Calculated properties

Zr2GeC MAX phase (P6_3/mmc), (0001)-plane biaxial strain: +2.25% by mTASK -> density of states within about 0.2 eV of the Fermi energy 0.368 states/eV per atom
CuInSn2O6 (R3), -4.5% uniaxial strain along [0001] by MVS -> density of states within about 0.2 eV of the Fermi energy 0.759 states/eV per atom
hexagonal Co3Ti3GeSi2 (P-6) by LAK -> density of states within about 0.2 eV of the Fermi energy 0.641 states/eV per atom
orthorhombic Ga2Ti (Cmmm), -2.4% uniaxial strain parallel to [010] by AM05 -> density of states within about 0.2 eV of the Fermi energy 0.378 states/eV per atom
MoTaS2Se2, two-dimensional structure by HSE06 -> density of states within about 0.2 eV of the Fermi energy 0.296 states/eV per atom
rhombohedral Ru4VSc3 (R-3m), (0001)-plane biaxial strain: +1.5% by OFR2 -> density of states within about 0.2 eV of the Fermi energy 0.604 states/eV per atom
tetragonal BiAu2Sr2 (P4/mbm) by HSEsol -> density of states within about 0.2 eV of the Fermi energy 0.448 states/eV per atom, relative energy E_rel (reference: Cmmm structure) 79.19 meV/atom
trigonal AlYSi2 (P-3m1) by HISS -> density of states within about 0.2 eV of the Fermi energy 0.240 states/eV per atom
tetragonal Al5Ti4Pt (P4/m), +1.2% uniaxial strain parallel to [001] by HSE06 -> density of states within about 0.2 eV of the Fermi energy 0.356 states/eV per atom
trigonal CuNi (P3m1), under an applied pressure of 2 GPa by r2SCAN+rVV10 -> density of states within about 0.2 eV of the Fermi energy 0.945 states/eV per atom, ⟨v_F⟩ 3.064 10⁵ m/s, near-E_F spin polarization -66.36 %, largest local spin magnetic moment μ_spin 0.605 μB
trigonal GeSiC (P-3m1) by LDA -> density of states within about 0.2 eV of the Fermi energy 0.180 states/eV per atom
tetragonal Ni3Ir5 (I-4m2), (001)-plane biaxial strain: -0.8% by PBEsol -> density of states within about 0.2 eV of the Fermi energy 1.554 states/eV per atom, strain energy per atom 2.313 meV/atom, average in-plane normal stress (+ tensile, − compressive) -3.892 GPa
trigonal AgCo4Ti3 (P3m1) by r2SCAN -> density of states within about 0.2 eV of the Fermi energy 0.848 states/eV per atom, near-E_F spin polarization -32.02 %, largest local spin magnetic moment μ_spin 1.954 μB
Pb3HgTe4 (P4/mmm), at 2 GPa by SCAN (remark: doubtful: the average over energy may be far from the value at the Fermi level itself, and can even change the other way) -> density of states within about 0.2 eV of the Fermi energy 0.349 states/eV per atom
monoclinic HfWTe4 (Cm), in the unit cell of WVTe4 by HSE06 -> density of states within about 0.2 eV of the Fermi energy 0.453 states/eV per atom
triclinic Co3MoSiGe3 (P1), under an applied pressure of 2.5 GPa by BEEF-vdW -> density of states within about 0.2 eV of the Fermi energy 0.855 states/eV per atom
tetragonal AlGa2MgCa (I-4m2) by HSE06 -> density of states within about 0.2 eV of the Fermi energy 0.186 states/eV per atom
monoclinic Zn4Cu2La3 (C2/m) by HSE06 -> density of states within about 0.2 eV of the Fermi energy 0.673 states/eV per atom
PtPd6Cu (P4/mmm), on the lattice of PtPd6Au by PBEsol -> density of states within about 0.2 eV of the Fermi energy 1.796 states/eV per atom
tetragonal CuUC2 (P4/nmm) by HSE06 -> density of states within about 0.2 eV of the Fermi energy 0.305 states/eV per atom, near-E_F spin polarization 2.44 %, largest local spin magnetic moment μ_spin 1.364 μB
orthorhombic Ti2NaO4 (Imm2) by r2SCAN -> density of states within about 0.2 eV of the Fermi energy 0.172 states/eV per atom, relative energy E_rel (reference: Pnma structure) 118.8 meV/atom
cubic AlMnRuZr (F-43m), +0.8% uniaxial strain parallel to [001] by r2SCAN -> density of states within about 0.2 eV of the Fermi energy 0.781 states/eV per atom, ⟨v_F⟩ 2.784 10⁵ m/s, near-E_F spin polarization -34.01 %, largest local spin magnetic moment μ_spin 3.406 μB
TiVCSi (P-3m1), -2.4% uniaxial strain along [0001], other dimensions held by HSE06 -> density of states within about 0.2 eV of the Fermi energy 0.301 states/eV per atom, strain energy per atom 9.045 meV/atom, uniaxial stress σ (positive in tension) -10.22 GPa
rhombohedral CrSrF6 (R-3m) by PBEsol -> density of states within about 0.2 eV of the Fermi energy 0.856 states/eV per atom, near-E_F spin polarization 100 %, shear modulus (VRH average) 20.50 GPa, Young's modulus (Voigt–Reuss–Hill average) 55.61 GPa, elastic stiffness c11 88.02 GPa, elastic stiffness c12 59.13 GPa